InGaZnO4 in a low-density amorphous state at 5.24 g/cm³, Ga atom (bonded to 4 O at 1.83 to 1.86 Å), defect-free, melt-quenched sample 3; DFT-r2SCAN (remark: such values missed their lab check; a learned potential made the glass); quadrupole coupling C_Q of ⁷¹Ga: 10.3 MHz; field-gradient asymmetry η: 0.35